Computed values

At the r²SCAN level, ordered Ta0.5Nb0.5As0.5P0.5 (No. 7) shows a lattice parameter a of 4.795 angstrom, a unit cell dimension b of 9.589 angstrom and a c of 6.273 angstrom. According to HSE06+D3(BJ), a neutral O vacancy (next to 1 Cd, 2 Sn and 1 Zn) in Cd2Sn3ZnO6 (Cm) (24-atom cell) has a calculated widest band gap in the vicinity of the Fermi level of 1.512 eV and a calculated energy gap between occupied and unoccupied states of 1.512 eV. At the rMS-RPBEl level, the (100) face of CoNi3Al3 intermetallic (No. 44) (6.6-Å-thick slab) (remark: doubtful: it includes the strain energy of another functional's geometry) shows a surface formation energy of 2.0 J/m². At the r2SCAN+rVV10 level, MgYNi2Si2 (P-3m1) (remark: doubtful: it includes the strain energy of another functional's geometry) shows a heat of formation of -0.7 eV atom⁻¹.